* entrance-channel complex for C6H5NH2(g) + Si(O)(OSiH3)2(g) → Si(OH)(OSiH3)2(NHC6H5)(g), singlet; second reactant: a molecular model of a silanone, which is an Si=O; surface modeled: silica: ωB97X-D3(BJ) H-N distance (bond that the reaction breaks) 1.02 Å, H-N Mayer bond order (bond that the reaction breaks) 0.93, H-O distance (bond that the reaction forms) 2.85 Å, H-O Mayer bond order (bond that the reaction forms) 0.00, Si-N distance (bond that the reaction forms) 1.94 Å, Si-N Mayer bond order (bond that the reaction forms) 0.66
* gas-phase dissociation IrCp(PH3)⁺ → Ir(PH3)⁺ + Cp: ωB97M-V//ωB97X-D3(BJ) (remark: not checked against measurements) dissociation energy at 0 K 4.34 eV
* amorphous In-Ga-O with In:Ga = 1:5, Ga atom (bonded to 4 O; 3.95 Å from the defect) at interstitial H (charge +1; as a hydroxyl; nearest metals In at 2.4 Å, Ga at 2.5 Å, In at 2.6 Å, Ga at 3.0 Å and Ga at 3.4 Å): LAK on r2SCAN geometries (remark: such values missed their lab check; a learned potential made the glass; the sign means little, as η is near 1) quadrupole coupling C_Q of ⁷¹Ga -3.1 MHz
* β-N4Si3 (P63/m), point defect Mn_Si, charge 0, spin 3/2, about Cs symmetry, nucleus: N with 2 Si at 1.75 Å and 1 Mn at 1.80 Å, 1.8 Å from the atom with the most spin: r2SCAN on HSE06 geometries quadrupole coupling eQVzz/h of ¹⁴N -1.62 MHz, net spin on the atom (in its Voronoi cell) 0.008 electrons